Computed values

crystal	space group	system	method	result
shandite-type Sn<sub>2</sub>Ni<sub>3</sub>S<sub>2</sub>	R-3m	(11-20) biaxial strain, ε = +2%	r2SCAN	density of states within about 0.2 eV of the Fermi energy 0.466 states/eV per atom
tetragonal Zr<sub>2</sub>ScC<sub>3</sub>	I4/mmm	(110) biaxial strain, ε = +3%	LDA	V/N 12.9 Å3/atom